1. Ga<sub>8</sub>GePt<sub>6</sub> (No. 148), (0001) facet, thickness t = 10.5 Å: r2SCAN+SOC work function Φ 4.28 eV
2. NbRh (Pmma), (001) surface, 9.6 Å film: r2SCAN (remark: doubtful) work function Φ 4.06 eV
3. AlAs<sub>3</sub>BGa (No. 44), (100) facet, thickness t = 5.6 Å: r2SCAN (remark: doubtful) work function Φ 5.13 eV
4. NbNi2 (I4/mmm), (001) surface, 15.6 Å film: HSEsol work function Φ 5.36 eV
5. FeIr<sub>2</sub> (No. 164), (11-20) facet, thickness t = 6.7 Å: r2SCAN work function Φ 4.47 eV
6. CoNiPt<sub>2</sub> (No. 25), (110) facet, thickness t = 8.6 Å: LDA work function Φ 5.53 eV
7. NbRh<sub>3</sub>Ti<sub>2</sub> (No. 123), (110) facet, thickness t = 8.2 Å: LDA work function Φ 4.49 eV
8. AgAu<sub>2</sub>Cu<sub>2</sub>Pd<sub>2</sub> (No. 12), (001) facet, thickness t = 11.8 Å: r2SCAN+SOC work function Φ 4.77 eV